Calculated properties

crystal & case & method & remark & result \\
\hline
amorphous HfO$_{2}$ with 6.7×10¹⁴ OH/cm² & reaction O-H* + HfCp(NMe2)3 → O-Hf(C5H5)(NMe2)2* + HNMe2 (HfCp(NMe2)3 = (cyclopentadienyl)tris(dimethylamido)hafnium) at a full inhibitor layer of 1-octanethiol (bound by OctSH + OH* → C8H17S* + H2O; 4.2 per nm²), surface cell area 1.19 nm², p = 10 Pa & transition-state theory on optB88-vdW//r2SCAN+rVV10 & not checked against measurements; from a constrained structure, not a true saddle; one patch of a glass that a learned potential made; with estimated vibrations & base-10 logarithm of the unimolecular rate constant from the adsorbed state in s⁻¹ at 250 °C -120.2 \\
amorphous SiO$_{2}$ (4.1 OH per nm²) after chemisorption of CoCp2 as O-Co(C$_{5}$H$_{5}$)* at O-H* sites with release of CpH & reaction Co(C5H5)* + H2 → CoH(C5H5)* + H* (with that H on an atom that held the fragment), surface cell area 1.45 nm², p = 10 Pa & transition-state theory on HSE06-D3(BJ)//r2SCAN+rVV10 & not checked against measurements; a spin crossing wasn't calculated; an unconfirmed saddle; one patch of a glass that a learned potential made; the precursor's own reaction is doubtful; the slab has a lower form; with estimated vibrations & base-10 logarithm of the unimolecular rate constant from the adsorbed state in s⁻¹ at 250 °C 2.8 \\
clean (110) facet of W & reaction [C3H4F3S]* + Hf(NMe2)4 → NMe2* + [C3H4F3S]Hf(NMe2)3 (Hf(NMe2)4 = tetrakis(dimethylamido)hafnium) at a full inhibitor layer of CF3C2H4SH (bound by CF3C2H4SH → C3H4SF3* + ½ H2; 6.1 per nm²), surface cell area 1.48 nm², p = 10 Pa & transition-state theory on optB88-vdW//r2SCAN+rVV10 & not checked against measurements; an inhibitor lifts off the surface, over an unknown barrier; from a constrained structure, not a true saddle; with estimated vibrations & base-10 logarithm of the unimolecular rate constant from the adsorbed state in s⁻¹ at 250 °C -85.4 \\
pristine (100) surface of TiN & reaction CCTBA → Co2(CO)6* + C6H10* (CCTBA = dicobalt hexacarbonyl tert-butylacetylene) at a full inhibitor layer of aniline (bound by aniline → C6H6N* + ½ H2; 4.5 per nm²), less one molecule per cell,, surface cell area 1.78 nm², p = 10 Pa & transition-state theory on optB88-vdW//r2SCAN+rVV10 & not checked against measurements; from a constrained structure, not a true saddle; its electronic state is in doubt; the inhibitors move aside, over an unknown barrier; with estimated vibrations & base-10 logarithm of the unimolecular rate constant from the adsorbed state in s⁻¹ at 250 °C -38.7 \\
bare Cu(111) & reaction [C4H9S]* + Ru(dmpd)2 → dmpd* + [C4H9S]Ru(dmpd) (Ru(dmpd)2 = bis(2,4-dimethylpentadienyl)ruthenium) at a full inhibitor layer of butanethiol (bound by BuSH → C4H9S* + ½ H2; 6.1 per nm²), less one molecule per cell,, 1.48 nm² cell, gas at 10 Pa & transition-state theory on rev-vdW-DF2//r2SCAN+rVV10 & not checked against measurements; an inhibitor lifts off the surface, over an unknown barrier; from a constrained structure, not a true saddle; with estimated vibrations & base-10 logarithm of the unimolecular rate constant from the adsorbed state in s⁻¹ at 250 °C -31.6 \\
amorphous Al$_{2}$O$_{3}$ with 7.2×10¹⁴ OH/cm² & reaction O-H* + WOCl4 → O-WOCl3* + HCl at a full inhibitor layer of aniline (bound by aniline + OH* → C6H6N* + H2O; 4.5 per nm²), surface cell area 1.11 nm², p = 10 Pa & transition-state theory on rev-vdW-DF2//r2SCAN+rVV10 & not checked against measurements; from a constrained structure, not a true saddle; its electronic state is in doubt; one patch of a glass that a learned potential made; the slab has a lower form; with estimated vibrations & base-10 logarithm of the unimolecular rate constant from the adsorbed state in s⁻¹ at 400 °C -19.2 \\
monoclinic ZrO$_{2}$(-111), hydroxylated (4.5 bridging OH per nm²) & reaction Zr(NMe2)4 → Zr(NMe2)3* + NMe2* (Zr(NMe2)4 = tetrakis(dimethylamido)zirconium) at a full inhibitor layer of acetylacetone (enol) (bound by Hacac + OH* → C5H7O2* + H2O; 3.0 per nm²), surface cell area 1.33 nm², p = 10 Pa & transition-state theory on rev-vdW-DF2//r2SCAN+rVV10 & not checked against measurements; from a constrained structure, not a true saddle; with estimated vibrations & base-10 logarithm of the unimolecular rate constant from the adsorbed state in s⁻¹ at 250 °C -33.0 \\
non-crystalline Si$_{3}$N$_{4}$ with 4.3 surface NH$_{2}$ and 4.3 surface NH per square nanometer & reaction N-[C6H12BO2]* + Ru(EtCp)2 → N-Ru(EtCp)* + [C6H12BO2]EtCp (Ru(EtCp)2 = bis(ethylcyclopentadienyl)ruthenium) at a full inhibitor layer of pinacolborane (bound by HBpin + H* → BC6H12O2* + H2; 1.7 per nm²), surface cell area 1.16 nm², p = 10 Pa & transition-state theory on rev-vdW-DF2//r2SCAN+rVV10 & not checked against measurements; from a constrained structure, not a true saddle; its edge-sharing tetrahedra may be unusually reactive; one patch of a glass that a learned potential made; the slab has a lower form; with estimated vibrations & base-10 logarithm of the unimolecular rate constant from the adsorbed state in s⁻¹ at 250 °C -45.9 \\